GaAs(110) (clean surface), N atom (bonded to 2 C, and to Ga of the surface) of intact adsorbed Sn(NMe2)4, surface coverage 0.74 nm⁻²; r2SCAN+rVV10 (remark: partly dissociated, with a bond stretched by over 18%); bond length N-C 1.47 Å; bond length N-Ga (to the surface) 2.02 Å; height above the adsorbate-free surface's top heavy atom 1.7 Å
bare monoclinic-phase ZrO2 (-111) substrate, N atom (bonded to 2 C and Si, and to Zr of the surface; one of 2 alike) of intact adsorbed SiH(NMe2)3, surface coverage 0.75 nm⁻²; r2SCAN+rVV10; bond length N-C 1.47 Å; bond length N-Si 2.00 Å; bond length N-Zr (to the surface) 2.27 Å; height above the adsorbate-free surface's top heavy atom 1.4 Å
clean C54 TiSi2(001) surface, N atom (bonded to 2 C and Zr) of intact adsorbed Zr(NMe2)4, surface coverage 0.64 nm⁻²; r2SCAN+rVV10 (remark: the thin slab distorts; the surface is metastable, as it has a lower form; a bond of the surface opens); bond length N-C 1.45 Å; bond length N-Zr 2.11 Å; height above the adsorbate-free surface's top heavy atom 4.5 Å
clean (110) surface of molybdenum, N atom (bonded to 2 C and Si) of intact adsorbed SiH2(NMe2)2, surface coverage 0.89 nm⁻²; r2SCAN+rVV10; bond length N-C 1.45 Å; bond length N-Si 1.73 Å; height above the adsorbate-free surface's top heavy atom 3.3 Å